Computed values

Crystal & Space group & Method & Unscreened free-carrier plasma energy ħω_p [eV] & Minimum unscreened ħω_p over polarizations [eV] & Lowest-energy plasmon [eV] & Absorptance averaged over the solar spectrum in the opaque limit [%] & T$_{vis}$ of a 10 nm film [%] & Width of the energy range where the principal components of Re ε differ in sign [eV] \\
\hline
CoTeS & P3m1 & r2SCAN+rVV10 & 4.41 & 2.89 & 6.78 & 46 & 23 & 0.00 \\
zirconium diphosphide & No. 129 & r²SCAN & 5.14 & 2.10 & 19.41 & 46 & 17 & 0.32 \\